Calculated properties

1. Pd3Si-terminated Fe2P-type Pd2Si(0001) / 7.4 F atoms per nm² / Pd3Si2-terminated Fe2P-type Pd2Si(0001) junction, order bottom → top, close-packed rows parallel, leads in twin relation: PBEsol (remark: the same calculation in r2SCAN missed its lab check; an idealized interface; the parted faces rebuild; a lower structure may exist) work of separation along the weakest cleavage plane 1.69 J m-2
2. Σ17 (530)[001] symmetric tilt grain boundary in diamond-structure germanium: r2SCAN (remark: not checked against measurements) interfacial work of separation 1.84 J m-2
3. (505̄3) twin grain boundary in WC-structure TaN: PBEsol (remark: not checked against measurements; a lower structure may exist; the cut leaves faces that lie above the crystal's plain ones) interfacial work of separation 4.13 J m-2